Calculated properties

* ZrCu5 in F-43m: LDA density of states within about 0.2 eV of the Fermi level 0.561 states/eV per atom
* SnTaTe4 in #156: LAK density of states within about 0.2 eV of the Fermi level 0.626 states/eV per atom
* Al3Cu3Pt2 in #187: LDA density of states within about 0.2 eV of the Fermi level 0.445 states/eV per atom
* WIrO5 in #38, +1.6% equibiaxial strain in (001), other strain components zero: LDA density of states within about 0.2 eV of the Fermi level 0.289 states/eV per atom
* Mo2Nb3TiC3 in #156: PBE density of states within about 0.2 eV of the Fermi level 0.544 states/eV per atom
* AlV6Sb in #200: LDA density of states within about 0.2 eV of the Fermi level 1.563 states/eV per atom
* SnVSe4 in #164, same cell size and shape as TaSnSe4: r2SCAN+rVV10 density of states within about 0.2 eV of the Fermi level 0.433 states/eV per atom, spin polarisation near the Fermi level 70.59 %, largest spin moment on one atom 1.474 μB
* Pb3WS6 in Fm-3m: PW91 (remark: doubtful) density of states within about 0.2 eV of the Fermi level 0.281 states/eV per atom
* Bi2Sn6AuPd in #3, (100) biaxial strain, ε = -2.4%: rev-vdW-DF2 (remark: doubtful) density of states within about 0.2 eV of the Fermi level 0.404 states/eV per atom
* ReNb in #65: PBEsol density of states within about 0.2 eV of the Fermi level 0.583 states/eV per atom, mean Fermi velocity 6.908 10⁵ m/s
* Sn3Ge2 in P4/mbm: LDA density of states within about 0.2 eV of the Fermi level 0.469 states/eV per atom
* TaMoS2Te2 in P3m1, +2.4% biaxial strain in the (0001) plane: PBE+D3(BJ) density of states within about 0.2 eV of the Fermi level 0.548 states/eV per atom, energy relative to the unstrained cell 13.41 meV/atom, mean in-plane stress, positive in tension 4.354 GPa
* MnHfSr2O6 in #123, ε_[001] = -2%, uniaxial: PBE (remark: not the ground state; doubtful) density of states within about 0.2 eV of the Fermi level 0.164 states/eV per atom, spin polarisation near the Fermi level 83.71 %
* Nb2TaCN2 in #187, (0001) biaxial strain, ε = +1.5%: PBEsol density of states within about 0.2 eV of the Fermi level 0.416 states/eV per atom, energy relative to the unstrained cell 10.97 meV/atom, mean in-plane stress, positive in tension 10.80 GPa
* Bi3Se4 in R-3m, +1.6% uniaxial strain along [1-100], other dimensions held: LDA density of states within about 0.2 eV of the Fermi level 0.392 states/eV per atom, uniaxial stress, positive in tension 1.123 GPa
* TiCu in R-3m: r2SCAN density of states within about 0.2 eV of the Fermi level 1.056 states/eV per atom, mean Fermi velocity 3.638 10⁵ m/s
* L12 Al3Ti: LDA density of states within about 0.2 eV of the Fermi level 0.579 states/eV per atom, mean Fermi velocity 5.260 10⁵ m/s
* Bi2NiAu in #164, same cell size and shape as PdNiBi2: PBE density of states within about 0.2 eV of the Fermi level 0.424 states/eV per atom, mean Fermi velocity 6.871 10⁵ m/s
* ZrNb2TaN4 in #160: PBE density of states within about 0.2 eV of the Fermi level 0.425 states/eV per atom
* CoFe4 in #69, ε_[100] = +1.5%, uniaxial: PBEsol (remark: doubtful) density of states within about 0.2 eV of the Fermi level 1.002 states/eV per atom
* SiSn in Pmma: RPBE (remark: doubtful) density of states within about 0.2 eV of the Fermi level 0.059 states/eV per atom
* VNb4C5 in #166, (11-20) biaxial strain, ε = -1%: RPBE density of states within about 0.2 eV of the Fermi level 0.415 states/eV per atom
* TiTaGe2Si2 in F222, +4.5% shear strain between [010] and [001]: TPSS density of states within about 0.2 eV of the Fermi level 0.276 states/eV per atom, energy relative to the unstrained cell 8.428 meV/atom, shear stress 3.997 GPa
* Heusler SnAg2Li: PBE+D3(BJ) density of states within about 0.2 eV of the Fermi level 0.223 states/eV per atom, mean Fermi velocity 12.46 10⁵ m/s
* MnP-type NiGe, ε_[100] = -2.25%, uniaxial: r2SCAN density of states within about 0.2 eV of the Fermi level 0.310 states/eV per atom
* SiC in #51: PBEsol density of states within about 0.2 eV of the Fermi level 0.143 states/eV per atom
* Sn2CuAu5 in #25: rev-vdW-DF2 density of states within about 0.2 eV of the Fermi level 0.288 states/eV per atom
* Ag3CuNi2Sn2 in Pm: PBEsol density of states within about 0.2 eV of the Fermi level 0.446 states/eV per atom
* PbCuSTe in #160: LDA density of states within about 0.2 eV of the Fermi level 0.620 states/eV per atom, mean Fermi velocity 5.993 10⁵ m/s
* Mo2VTaSe8, freestanding sheet: r2SCAN density of states within about 0.2 eV of the Fermi level 0.265 states/eV per atom, spin polarisation near the Fermi level -33.51 %, largest spin moment on one atom 1.036 μB
* Eu3PBi in #187, same cell size and shape as Ba3PBi: PBE density of states within about 0.2 eV of the Fermi level 0.845 states/eV per atom, spin polarisation near the Fermi level 94.70 %, largest spin moment on one atom 6.853 μB
* WTiN in #157, (0001) biaxial strain, ε = -2.4%: r2SCAN density of states within about 0.2 eV of the Fermi level 0.373 states/eV per atom